DFT results

Q: What does HSE06@PBE give for a free-standing 2D crystal of cadmium dichloride?
A: The calculated E_gap is 5.3 eV.

Q: What does HSE12s give for CaPdAl6 intermetallic (#123)?
A: The calculated E_gap is 0.0 eV.

Task: estimate the HSE06 result for BaSrGeS4 (#11) (-2.4% [100] uniaxial strain, lateral dimensions fixed).
Answer: calculated E_gap 3.7 eV

Task: estimate the HSEsol result for Ba2CoZnO2S2 (#156) ((0001)-plane biaxial strain: +3.6%, cell clamped out of plane).
Answer: calculated E_gap 2.7 eV

Q: What does HSEsol give for Mn6Fe3Co2Ni intermetallic (#8) (Cm ordering, 67% unlike pairs)?
A: The calculated E_gap is 0.0 eV.

Q: What does LDA give for Pd8Te (palladium telluride) (#139) ([110] axis strained uniaxially by +2.25%)?
A: The calculated E_gap is 0.0 eV.

Task: estimate the MVS result for CdZn3S2Te2 (R3m).
Answer: calculated E_gap 0.9 eV

Task: estimate the B1WC result for Ag2CuAsO4 (#1).
Answer: calculated E_gap 1.0 eV

Q: What does HSE06 give for TaRuCoPt intermetallic (#47)?
A: The calculated E_gap is 0.0 eV.

Task: estimate the r²SCANh result for Sb4Se3Te3 (#166).
Answer: calculated E_gap 0.3 eV
Measurements on Sb2Se1.5Te1.5 (alloy) find an optical gap of 0.09 eV (optical properties).

Q: What does r²SCAN give for MgFePd6 (Cmmm)?
A: The calculated E_gap is 0.0 eV.

Task: estimate the B3LYP result for SnGeSSe (P21/m) (+1% biaxial strain in the (001) plane).
Answer: calculated E_gap 2.1 eV

Q: What does GLLB-SC give for BaSrHfS4 (barium strontium hafnium sulfide) (#11)?
A: The calculated E_gap is 4.7 eV.

Q: What does rVV10 give for C4H7BrINS2 (#9) ([100] axis strained uniaxially by -3%)?
A: The calculated E_gap is 2.2 eV.

Task: estimate the r²SCAN result for LiCdBN2 (I-4m2) (on the lattice of LiMgBN2).
Answer: calculated E_gap 1.9 eV

Q: What does PBEsol+DMFT give for L10 CoPt (P4/mmm) (+1% uniaxial strain along [001])?
A: The calculated E_gap is 0.0 eV.
Experiment gives unstrained CoPt (phase not stated) a band gap of 0 eV (metallic, no gap).

Task: estimate the WC result for In2GaP2As (#107).
Answer: calculated E_gap 0.0 eV

Q: What does GW (G0W0 from r²SCAN) give for GeSi5N8 (#82)?
A: The calculated E_gap is 5.4 eV.

Q: What does HSE06 give for Sr3Au2Sn3Pb intermetallic (#1) (Cm ordering, 67% unlike pairs)?
A: The calculated E_gap is 0.0 eV.

Q: What does vdW-DF2 give for MnPt15 intermetallic (#221)?
A: The calculated E_gap is 0.0 eV.

Task: estimate the DD-RSH-CAM result for MgZnO2 (magnesium zinc oxide) (#122).
Answer: calculated E_gap 5.4 eV
Experimentally, Mg0.5Zn0.5O (alloy) has a band gap of 4.5 eV (film, metastable solid solution).

Q: What does HSE06 give for ZnHgSSe (#156) (ε_biax = -3% in the (10-10) plane)?
A: The calculated E_gap is 1.2 eV.

Q: What does WC give for La3YLu2O9 (P3m1)?
A: The calculated E_gap is 3.7 eV.

Task: estimate the HSE06+D3 result for C6H8O4 (#1) (ε_biax = +3.6% in the (010) plane).
Answer: calculated E_gap 5.0 eV

Q: What does HSE06 give for Na2AsGeH (P21/m)?
A: The calculated E_gap is 1.0 eV.

Q: What does BEEF-vdW give for niobium gallium carbide MAX phase ([0001] axis strained uniaxially by +0.5%)?
A: The calculated E_gap is 0.0 eV.

Q: What does HSE06 give for Cu2FeAlO4 (P-31m) (remark: doubtful: the run may have ended in a false, metastable or unconverged electronic or spin state)?
A: The calculated E_gap is 1.6 eV.

Q: What does LDA give for Cs2K2Zn4Sb3P (#8) ([001] axis strained uniaxially by +2.4%)?
A: The calculated E_gap is 0.0 eV.

Q: What does HSE12s give for rock-salt HgSe (Fm-3m) (at 3 GPa)?
A: The calculated E_gap is 0.0 eV.
As measured, HgSe (F-43m) at ambient pressure has a band gap of 0.0 eV (zero-gap material).

Task: estimate the HISS result for ZnCu2O3 (zinc copper oxide) (#65).
Answer: calculated E_gap 0.0 eV

Q: What does r²SCAN+SOC give for Ti4MoGeSi2 (#44) (ε_biax = -2.4% in the (001) plane)?
A: The calculated E_gap is 0.0 eV.

Q: What does r²SCAN give for VW3O8 (vanadium tungsten oxide) (#59)?
A: The calculated E_gap is 0.0 eV.